DFT results

[optB88-vdW] NbSnPb in Cc (remark: doubtful: it includes the strain energy of another functional's geometry): mixing energy relative to NbSn2 and NbPb2 in the Fddd structure = 7.322 meV atom⁻¹